According to r²SCAN, an Y-for-In substitution in rh-indium oxide (1 of 12 replaced) has a cell parameter a of 5.529 Å, a cell length c of 14.62 Å, an avg. dopant–NN distance (6 neighbors) of 2.270 Å and a relative change in mean atomic volume of 1.186 %.
At the LDA level, the (110) surface of USeTe in Pnma (3.7 Å film) shows a computed energy band gap of 0.00 eV.